Simulation summary

We ran r2SCAN on an In atom (with a share of the trapped electrons; neighbours O at 2.20, 2.26, 2.30 and 2.33 Å; nearest metal Zn at 2.67 Å; 1.78 Å from the defect) at an O vacancy holding one H (charge -1; as H on metal; the missing O was bonded to 1 In, 1 Ga and 1 Zn; nearest metals In at 1.8 Å, Zn at 1.9 Å, Ga at 2.1 Å, In at 2.7 Å and In at 3.5 Å) in amorphous InGaZnO4 (remark: not checked against measurements; a learned potential made the glass; it may ionize in a larger cell; metals trap two of the electrons, and in HSE06 such forms are almost never as stable as charge +1; without the cell's charged background, about 0.2 eV higher per unit of positive charge; with the core hole its sign may differ) and found that its initial-state contribution to the In 1s binding energy shift from the average over In atoms in the defect-free film is 0.32 eV and its initial-state chemical shift of the In 1s XPS binding energy from the same atom's defect-free value is -0.15 eV.
We ran r2SCAN with spin–orbit coupling on Lu2MgGe2 (P4/mbm, tetragonal) (r²SCAN geometry) and found that its product of bulk resistivity and electron mean free path for current along a, with constant mean free path is 43.0 ×10⁻¹⁶ Ω m², its c-axis ρ₀λ figure of merit in the constant-mean-free-path approximation is 22.1 ×10⁻¹⁶ Ω m² and its resistivity-mean free path product ρλ in the constant-λ approximation (from the orientationally averaged conductivity) is 32.7 ×10⁻¹⁶ Ω m².
We ran r2SCAN on the SnS-type SnTe monolayer (at +4% strain along the zigzag axis with the other axis held, uniform polarization reversal at fixed lattice) (remark: not checked against measurements) and found that its energy barrier ΔE for ferroelectric switching is 11.74 meV per 4-atom cell.
We ran PBEsol ΔSCF on r2SCAN+rVV10 geometries on a surface Si atom (bonded to 3 Si, and to In of the adsorbate; 0.3 Å below the adsorbate-free surface's top heavy atom; one of 2 alike) beside reacted InMe3 (split into CH3In (on Si) and 2 × CH3 (on Si)) on Si(100)-p(2×2) (clean, buckled dimers) (surface concentration Γ = 0.85 nm⁻²) (remark: its lab check passed, but had no case like this; other products may be lower) and found that its Si 2p3/2 core-level binding energy (CLBE, from the surface's pre-adsorption vacuum level, aligned to one measured peak) is 104.23 eV and its Si 2p3/2 BE shift from the substrate signal is -0.11 eV.